Simulation summary

Task: estimate the r2SCAN ΔSCF on r2SCAN+rVV10 geometries result for an N atom (bonded to 2 C and Si, and to Cu of the surface; one of 2 alike) of intact adsorbed SiMe2(NMe2)2 on bare Cu(100) (coverage 0.99 per nm²) (remark: not checked against measurements).
Answer: initial-state part of the N 1s shift (relative to N bonded to 2 C and Si in gaseous SiMe2(NMe2)2, after adding the adsorbate-free surface's work function) 2.81 eV

Q: What does r2SCAN ΔSCF on r2SCAN+rVV10 geometries give for an N atom (in C6H16N2Zr; bonded to 2 C and Zr; accepting an H bond from O; one of 2 alike) of the adsorbed product of the step O-H* + O-Zr(NEtMe)3* → (O)2Zr(NEtMe)2* + HNEtMe (earlier: Zr(NEtMe)4 binds at O-H and loses NEtMe as HNEtMe) on hydroxyl-covered hexagonal La2O3(0001) bearing 10.0 OH groups per square nanometer (adsorbed at a surface density of 0.83 × 10¹⁴ per cm²) (remark: not checked against measurements; one of several forms of this termination; the surface is metastable, as it has a lower form; the product may have lower forms)?
A: The initial-state part of the N 1s shift (relative to N bonded to 2 C and Zr in gaseous Zr(NEtMe)4) is -1.19 eV.